Computed values

When AgGa₂PSe₂ [I4̄m2] ((001)-plane biaxial strain: +1%) is calculated with HSE06, the strain perpendicular to the (001) plane is -1.036 %.

When scheelite-type ScVO4 [I41/a] (-0.5% biaxial strain in the (001) plane) is calculated with HSE06, the strain perpendicular to the (001) plane is 0.494 %.

When LaCoGe3 [I4mm] (-1% biaxial strain in the (001) plane) is calculated with r2SCAN, the strain perpendicular to the (001) plane is 0.686 %.

When Rb2GeBr2I2 [I4/mmm] (+1% biaxial strain in the (001) plane) is calculated with HSE06, the strain perpendicular to the (001) plane is -0.491 %.

When TbMnSb₂ [P4/nmm] ((001)-plane biaxial strain: -1.2%) is calculated with PBEsol, the strain perpendicular to the (001) plane is 1.133 %.

When Y2Co5P2 [P4/mmm] (+3% biaxial strain in the (001) plane) is calculated with PBEsol, the strain perpendicular to the (001) plane is -2.669 %.

When Mn₂IrCo₂PdGa₂ [P4̄m2] ((001)-plane biaxial strain: +2.4%) is calculated with r2SCAN, the strain perpendicular to the (001) plane is -2.590 %.

We ran r2SCAN on Pb₂CdSnS₄ [P4mm] ((001)-plane biaxial strain: +1%) and found that its strain perpendicular to the (001) plane is -0.444 %.

When γ''-NbNi3 [I4/mmm] (-1.5% biaxial strain in the (001) plane) is calculated with r2SCAN, the strain perpendicular to the (001) plane is 1.562 %.

When CuAuSn [I4/mmm] ((001)-plane biaxial strain: +3%) is calculated with r2SCAN, the strain perpendicular to the (001) plane is -3.200 %.

We ran HSE06 on CuGaSnSe₄ [I4̄] ((001)-plane biaxial strain: +2%) and found that its strain perpendicular to the (001) plane is -1.875 %.

When CaAuGa₆ [P4/mmm] ((001)-plane biaxial strain: -3%) is calculated with r2SCAN, the strain perpendicular to the (001) plane is 4.456 %.

When MgFePd6 [P4/mmm] (+2% biaxial strain in the (001) plane) is calculated with PBEsol, the strain perpendicular to the (001) plane is -2.832 %.

We ran PBEsol on VMn2Si [P4/mmm] (+3% biaxial strain in the (001) plane) and found that its strain perpendicular to the (001) plane is -2.325 %.

We ran PBEsol on TbCuAs₂ [P4/nmm] ((001)-plane biaxial strain: +1.5%) and found that its strain perpendicular to the (001) plane is -1.474 %.

When Cr₃Al₄ [I4/mmm] ((001)-plane biaxial strain: -0.8%) is calculated with PBEsol, the strain perpendicular to the (001) plane is 0.935 %.